DFT results

We ran r2SCAN-D4//ωB97X-D3(BJ) on the gas-phase dissociation SiMe3(O2CH) → SiMe3 + O2CH (remark: not checked against measurements) and found that its bond dissociation energy at 0 K is 4.94 eV.
When the reactant complex for MoO2Br2 + cyclo[NHSiH2NHSiH2] → MoO2(NHSiH2NHSiH2Br)Br in the gas phase (singlet; second reactant: a molecular model of a silazane ring of two Si; surface modeled: silicon nitride) is calculated with r2SCAN-D4//ωB97X-D3(BJ) (remark: not checked against measurements; a structure keeps a stray imaginary mode), the enthalpy at 298 K relative to the separated reactants is -48.3 kJ/mol.
When dissociative electron attachment to gas-phase VH4 yielding VH3⁻ + H is calculated with ωB97M-V//ωB97X-D3(BJ) (remark: not checked against measurements), the thermochemical threshold energy at 0 K is 0.09 eV.
When the homogeneous gas reaction in which RhF6 and AlH3 swap ligands to yield RhHF5 and AlH2F is calculated with ωB97X-D3(BJ), the Rh-F distance (reacting bond in the first reactant) is 1.81 Å, the Rh-F Mayer bond order (reacting bond in the first reactant) is 0.90, the Hirshfeld charge on the Rh in the first reactant is 1.05 e, the Al-H distance (reacting bond in the second reactant) is 1.59 Å, the Al-H Mayer bond order (reacting bond in the second reactant) is 0.95 and the Hirshfeld charge on the Al in the second reactant is 0.49 e.
When gaseous Si(CH2tBu)F3⁻ (doublet, anion of: trifluoro(neopentyl)silane) is calculated with ωB97X-D3(BJ) (remark: the ion is at best metastable), the zero-point energy is 4.290 eV.
We ran B2GP-PLYP-D3(BJ)//ωB97X-D3(BJ) on the gas-phase dissociation BOBr → BBr + O (remark: not checked against measurements) and found that its bond dissociation energy at 0 K is 8.39 eV.
When Nb on In's site in ZnInGaO4 in R3m (ordered model, charge +2, no free-carrier scattering, 1e20 defects/cm³, 300 K, relaxation-time approximation) is calculated with PBEsol (partly with r2SCAN force constants) + T-matrix and Boltzmann transport (remark: the same calculation in r2SCAN missed its lab check on dopants that give free carriers; the defect's scattering is probably a little low; the change in the bonds probably reaches beyond the atoms calculated; the real, disordered material conducts heat much less well), the phonon frequency (below which 50% of the heat is carried) is 1.3 THz and the phonon mean free path (below which 50% of the heat is carried) is 220 nm.
When hafnium replacing aluminum in nickel monoaluminide in Pm-3m (rich limits from the elemental reference phases or the onset of spontaneous vacancy formation, neglecting secondary compound phases) is calculated with PBEsol on r2SCAN geometries (remark: not checked against measurements), the solution energy (Ni-rich, Hf from bulk Hf) is -0.53 eV and the solution energy (Al-rich, Hf from bulk Hf) is 0.59 eV.
When the gas-phase dissociation AlH(CF3)⁺ (rearranged) → Al(CF3) + H⁺ is calculated with ωB97M-V//ωB97X-D3(BJ) (remark: not checked against measurements), the dissociation energy at 0 K is 9.13 eV.
When an In atom (bonded to 3 Cl, and to N of the surface) of intact adsorbed InCl3 on Si3N4(0001) (β phase, NH2: 6.0 nm⁻², NH: 6.0 nm⁻²) (adsorbed at an areal density of 0.67/nm²) is calculated with HSE06 ΔSCF on r2SCAN+rVV10 geometries (remark: not checked against measurements), the core-level In 3d5/2 binding-energy shift (relative to In bonded to 3 Cl in gaseous InCl3) is -3.58 eV.
We ran r2SCAN+rVV10//rev-vdW-DF2 on the reaction CH3NC(CH3)NCH* → CH3NC(CH3)NC* + H* on Ru(0001) (remark: the same calculation in rev-vdW-DF2 missed its lab check) and found that its activation barrier from the adsorbed reactant is 0.51 eV.
When near-interface oxygen vacancy in a-Al2O3/a-SiO2 (layer: amorphous Al2O3, distance from interface 1: 2.1 Å, bonded atoms: 3 Al) is calculated with DFT-r2SCAN (remark: one site in one model; shallow levels aren't counted; a lower structure may be missing), the stable charge with the Fermi level at the VBM of amorphous Al2O3 is 2 e and the stable charge with the Fermi level at the CBM of amorphous Al2O3 is 0.00 e.
We ran PBEsol + Landauer transport on O interstitial at the Σ27 boundary joining (1 -4 1) and (-11 -4 5) planes of two bcc Mo grains, asymmetric, misorientation 35.4° (ML-potential energy ranking 1 of 87 (1 = lowest energy), solute loading 0.79 atoms per nm²) (remark: the same calculation in r2SCAN missed its lab check on pure metals' clean boundaries; the solute changed the boundary's structure) and found that its specific resistance added to the clean boundary's is 0.027 fΩ m², its specific resistance is 0.935 fΩ m², its mean electron reflection probability (incident from the (1 -4 1) grain) is 54.4 %, its mean electron reflection probability (incident from the (-11 -4 5) grain) is 53.8 % and its Landauer conductance per area is 0.5783 ×10¹⁵ S/m².
We ran PBE0-D3(BJ)/SMD//B3LYP-D4 on H3PO4-induced splitting of Si(OSiH3)2(OH)-OSiH3 (SiO2 model cluster) at its Si–O bond under aqueous conditions (explicit solvation by 3 further H2O, 1 mol/L etchant, second pathway other than the lowest identified, proceeding associatively) (remark: this method missed its lab check) and found that its Gibbs energy barrier at 25 °C (largest rise from the reactants or any minimum reached first) is 87.5 kJ/mol.
When an In atom (bonded to 5 O; 3.75 Å from the defect) at interstitial H (charge -1; as a hydroxyl; nearest metals Zn at 2.3 Å, Zn at 2.6 Å, Zn at 2.6 Å, Zn at 2.6 Å and Zn at 2.7 Å) in a-InZnO (In:Zn = 1:2) is calculated with HSE06 on r2SCAN geometries (remark: such values missed their lab check, which had only other elements; a learned potential made the glass; it may ionize in a larger cell; metals trap two of the electrons, and in HSE06 such forms are almost never as stable as charge +1), the quadrupole coupling C_Q of ¹¹⁵In is -224 MHz.
When an O atom (bonded to 1 In and 2 Zn; 3.18 Å from the defect) at an O vacancy (charge 0; the missing O was bonded to 1 In and 2 Zn; nearest metals In at 1.7 Å, Zn at 1.7 Å, Zn at 2.6 Å, In at 3.5 Å and In at 3.6 Å) in a-InZnO (In:Zn = 5:1) is calculated with LAK on r2SCAN geometries (remark: such values missed their lab check; a learned potential made the glass), the quadrupole coupling C_Q of ¹⁷O is 3.97 MHz.
We ran DFT-r2SCAN on interstitial Cu in HfZrO4 in Cmmm (remark: this charge state isn't settled) and found that its distance from the Cu atom to its nearest neighbour, O (charge +3) is 1.89 Å and its distance from the Cu atom to its nearest neighbour, O (charge 0) is 1.99 Å.
We ran DFT-PBEsol on anatase-phase TiO2 with 1 Ca substituted for Ti and 1 O atom removed in a cell of 16 formula units (energetically preferred among sampled configurations, mechanically free, P1 structure, axes a ≤ b of the anatase parent cell) (remark: not checked against measurements; functionals give different space groups; includes local shifts around the defects) and found that its mean polar displacement of Ti along a is 0.001 Å, its mean polar displacement of Ti along b is 0.010 Å and its mean polar displacement of Ti along c is 0.004 Å.
We ran r2SCAN-D4//ωB97X-D3(BJ) on the product complex (PC) for the ligand exchange Si(CH3)4(g) + AlH3(g) → SiH(CH3)3(g) + AlH2(CH3)(g) (singlet state) (remark: not checked against measurements) and found that its enthalpy at 298 K relative to the separated reactants is -40.9 kJ/mol.
When Ge–Si bond oxidation in GeF3-SiH3 (SiGe cluster model) by aqueous H2O2 (reactants plus 3 explicit H2O, etchant conc. 1 M, multistep oxidative route) is calculated with r2SCAN-D4/SMD//B3LYP-D4 (remark: this method missed its lab check; another path, with a much lower barrier, may be taken instead; ωB97M-V's barriers for Ge and SiGe are far above those from measured etch rates), the Gibbs energy barrier at 25 °C (largest rise from the reactants or any minimum reached first) is 28.3 kJ/mol and the log10 of the Eyring rate per bond in s⁻¹ (25 °C, 1 mol/L of etchant) is 7.8.
When an inhibitor layer of butanoic acid (bound by nPrCOOH → C4H7O* + O* + ½ H2) on W (110), bare (1.48 nm² of surface per supercell) is calculated with rev-vdW-DF2//r2SCAN+rVV10 (remark: r2SCAN+rVV10 missed its lab check on layers' densities and losses; the first product reacted further), the saturation coverage (until sites run out or further molecules gain over 1.9 eV less than the first) is 4.0 molecules per nm².
We ran r2SCAN-D4//ωB97X-D3(BJ) on the gas-phase dissociative ionization e⁻ + MoCp(CO)2 → MoCp(CO) + CO⁺ + 2 e⁻ (remark: not checked against measurements; a ground state's spin is unsure) and found that its thermochemical threshold energy at 0 K is 16.21 eV.
When the aqueous conversion of [Ca(SO4)(H2O)5] (distorted pentagonal bipyramidal, singlet, ligand bound by 2 sulfuryl O) to [Ca(SO4)(H2O)7] (square antiprismatic, singlet, ligand bound by 1 sulfuryl O) (balanced by liquid water; ligand, in any protonation state: sulfate) is calculated with LC-ωPBE-D3(BJ)/SMD//B3LYP-D4 with no outer waters (remark: not checked against measurements), the standard Gibbs energy change at 25 °C is 20.5 kJ/mol.
We ran optB88-vdW//rev-vdW-DF2 on RhCl(CO)2(a) + BH2(a) → Rh(CO)2(a) + BH2Cl(a) on a Rh(211) surface (remark: this method puts whole depositions too far uphill) and found that its reaction energy (each species adsorbed separately) is 0.16 eV.